Computed values

Crystal; Space group; Case; Functional; Remark; Substitution energy [eV]
InGaZnO4; R3m; Ir substituting for Ga, 1 in 4; r²SCAN+D3(BJ)-ATM; -; 6.09
TaAlC2; P3m1, trigonal; substitutional Si impurity at the Al site, 1 in 9; GGA-PBEsol; -; 0.21
B20 AlPd; -; substitutional Ag impurity at the Pd site, 1 in 16; LDA; doubtful: it includes the strain energy of another functional's geometry; 1.32
In5N3P2; Cm, monoclinic; substitutional Sn impurity at the In site (site 3 of 5), 1 in 15; GGA-PBEsol; -; 0.22
Cu2CaSrAs2; P-3m1, trigonal; substitutional Te impurity at the As site, 1 in 8; PBEsol+D3(BJ); doubtful: it includes the strain energy of another functional's geometry; 0.73
Fe5Al8; I-43m; As substituting for Al (12-fold site), 1 in 16; MACE-MPA-0 (machine-learned potential); -; 0.99
K2ScBiTe4; P2/m; Pb substituting for Bi, 1 in 4; r²SCAN; -; 0.36
monoclinic zirconium oxide; -; substitutional Ca impurity at the Zr site, 1 in 8; GGA-PBEsol; -; 6.54
Sr2GeO4; P21/c; Ru substituting for Ge, 1 in 4; SevenNet-0 (machine-learned potential); -; 4.20
M'-YTaO4; P2/c; In substituting for Ta, 1 in 4; r²SCAN+D3(BJ)-ATM; -; 9.30
Cu4RhTa; F-43m, cubic; substitutional Pt impurity at the Rh site, 1 in 4; r²SCAN+rVV10; -; -0.36
AlB2-type scandium diboride; -; substitutional Mg impurity at the Sc site, 1 in 8; MACE-MPA-0 (machine-learned potential); -; 2.14
WSSe; P-6m2; Br substituting for S, 1 in 8; MACE-MPA-0+D3(BJ) (machine-learned potential); -; 0.90
Al2Ti3Hf2C3; R3m, rhombohedral; substitutional N impurity at the C site (next to 6 Hf), 1 in 12; PET-MAD-S 1.6 (machine-learned potential); -; -1.89
Hf3BaN4; P6_3/mmc, hexagonal; substitutional Bi impurity at the Hf site (site 2 of 2), 1 in 18; HSE; -; 6.55
tetragonal scheelite BiVO4; I41/a; Hf substituting for V, 1 in 4; rev-vdW-DF2; doubtful: it includes the strain energy of another functional's geometry; -0.87
akimotoite (magnesium metasilicate); R-3, rhombohedral; substitutional Sn impurity at the Si site, 1 in 14; WC; doubtful: it includes the strain energy of another functional's geometry; 4.58
HfCuP2; P4/nmm, tetragonal; substitutional Ag impurity at the Cu site, 1 in 8; r²SCAN+rVV10; -; 1.03
AlIn2Sc3; P4/mmm, tetragonal; substitutional Cd impurity at the In site, 1 in 8; mBEEF; doubtful: it includes the strain energy of another functional's geometry; 0.29
Pb3Sn2HgTe6; Pm; Sb substituting for Te (next to 5 Pb and 1 Sn), 1 in 12; HSE; doubtful: it includes the strain energy of another functional's geometry; 1.22
Ga7InSb8; Cm, monoclinic; substitutional Bi impurity at the Sb site (site 8 of 8), 1 in 24; r²SCAN+SOC; doubtful: it includes the strain energy of another functional's geometry; 0.49
V8Nb3Zr; P3m1, trigonal; substitutional Fe impurity at the vanadium site (site 2 of 4), 1 in 24; r²SCAN; -; -0.49
Al3InP2Sb2; Cmm2, orthorhombic; substitutional Se impurity at the Sb site, 1 in 8; r²SCAN; -; -0.33
AlGa5As3Sb3; Cm, monoclinic; substitutional Te impurity at the As site (site 3 of 3), 1 in 9; r²SCAN+SOC; doubtful: it includes the strain energy of another functional's geometry; 0.98